InGa3P2As2 (P3m1), 2 GPa by PBEsol → volume 22.1 Å³ per atom